Compound & System & Functional & Remark & Result \\
\hline
H-covered Si(001)-2×1, calculated in a cell of four dimers & reaction H* + H* → H2(g) (recombinative desorption) at neighbouring atoms of two dimers in one row (Si-H and Si-H), 1.18 nm² cell & rev-vdW-DF2//r²SCAN+rVV10 & r2SCAN+rVV10 missed its lab check on barriers & ΔE‡ 2.09 eV; reverse barrier height with respect to the products in their adsorbed state -0.08 eV; overall kinetic barrier for reaction and desorption (largest cumulative climb between any state and a later one) 2.25 eV \\
methylated amorphous SiO2 (a model of SiOCH), with 2.8 Si-CH3 and 1.4 OH per nm², carrying the product of O-H* + Ru(PhEt)(Et-chd) → O-Ru(PhEt)(Et-chd·H)* & reaction Ru(PhEt)(Et-chd·H)* + H2 → RuH(PhEt)(Et-chd·H)* + H* (with that H on an atom that held the fragment), 1.45 nm² periodic slab model & rev-vdW-DF2//r²SCAN+rVV10 & not checked against measurements; a lower path may exist; one patch of a glass that a learned potential made; the slab may have a lower form & activation barrier relative to the adsorbed state 1.15 eV; E$_{TS}$ − E(separated reactants) 1.08 eV \\
otherwise H-covered Si(001)-2×1 & reaction BH2* + H* → BH* + H2(g) (elimination from an adsorbed fragment; the group's H leaves with the other site's H) at neighbouring atoms of two dimers in one row (Ge-BH2 and Ge-H), 2.36 nm² cell & HSE06-D3(BJ)//r²SCAN+rVV10 with a ωB97M-V cluster correction & not checked against measurements; a lower path may exist; other bonds change too; the surface rearranged as it relaxed & ΔE‡ 3.22 eV \\